Relaxed structures from a DFT study of a free-standing 1.26 nm thick (001) film of IrSi (Pnma); 16 atomic layers, both faces Si-terminated and cut 0.89 Å above the next Ir layer

They can include metastable forms, forms that only their symmetry keeps from distorting, and reference structures, such as a clean host or a free molecule. Many lattices were held, and may come from another functional.

A film (8 Ir and 8 Si atoms), relaxed in PBEsol:
16
Lattice="3.2566 0 0 0 5.5489 0 0 0 26.8" pbc="T T F"
Si 0.814 4.376 7.754
Ir 2.442 2.786 8.526
Ir 2.442 0.059 8.986
Si 0.814 1.737 9.907
Si 2.442 3.819 10.673
Ir 0.814 5.523 11.565
Ir 0.814 2.761 12.117
Si 2.442 1.024 12.993
Si 0.814 4.525 13.807
Ir 2.442 2.788 14.683
Ir 2.442 0.026 15.235
Si 0.814 1.73 16.127
Si 2.442 3.812 16.893
Ir 0.814 5.49 17.814
Ir 0.814 2.763 18.274
Si 2.442 1.173 19.046

A film (8 Ir and 8 Si atoms), relaxed in r2SCAN:
16
Lattice="3.2566 0 0 0 5.5489 0 0 0 26.8" pbc="T T F"
Si 0.814 4.354 7.719
Ir 2.442 2.773 8.509
Ir 2.442 0.043 8.953
Si 0.814 1.737 9.894
Si 2.442 3.816 10.654
Ir 0.814 5.536 11.563
Ir 0.814 2.774 12.102
Si 2.442 1.023 12.992
Si 0.814 4.526 13.808
Ir 2.442 2.775 14.698
Ir 2.442 0.013 15.237
Si 0.814 1.733 16.146
Si 2.442 3.812 16.906
Ir 0.814 5.506 17.847
Ir 0.814 2.776 18.291
Si 2.442 1.194 19.081
